Simulation summary

Compound & Symmetry & System & Functional & E$_{f}$ [eV atom⁻¹] \\
\hline
mawsonite SnFe$_{2}$Cu$_{6}$S$_{8}$ & - & - & PBE & -0.35 \\
Cs2ZnOs(CN)6 & Fm-3m & - & r²SCAN+rVV10 & -0.27 \\
Zn$_{4}$Pd$_{2}$Ni$_{2}$La$_{3}$ & No. 71 & ISPIN = 1 & r2SCAN & -0.51 \\
BaMn2O(PO4)2 & C2 & - & r²SCAN+U & -2.57 \\
FeMn$_{2}$Se$_{3}$ & No. 193 & - & r²SCAN+rVV10 & -0.68 \\
CuLu$_{2}$K$_{2}$O$_{5}$ & No. 164 & - & r²SCAN+rVV10 & -2.54 \\
Zr$_{10}$Sb$_{7}$ & No. 162 & ISPIN = 1 & r2SCAN & -0.83 \\
RuP$_{4}$H$_{4}$ & No. 23 & - & r2SCAN & -0.25 \\
Na2CoO3 & Ama2, #40 & - & r2SCAN & -1.39 \\
AlLuO$_{3}$ & No. 206 & - & r2SCAN & -3.58 \\
MoCr$_{3}$Li$_{4}$O$_{8}$ & No. 5 & - & HSE06 & -2.21 \\
CuNiEuP$_{2}$ & No. 119 & - & r2SCAN & -0.84 \\